Computed values

Task: estimate the r²SCAN molecular dynamics result for one impact of a neutral 50 eV Ar atom on low-cristobalite SiO2(101) carrying 4.9 non-geminal silanols per nm² (incident along the normal, on a line that passes 0.60 Å from H 0.1 Å above the top and 1.31 Å from O 0.3 Å below the top, slab at 0 K) (remark: the total energy wasn't well conserved; one trajectory, not a mean).
Answer: largest recoil energy imparted to any one silicon atom of the target 1.83 eV, largest recoil energy imparted to any one oxygen atom of the target 8.35 eV and largest recoil energy imparted to any one hydrogen atom of the target 4.39 eV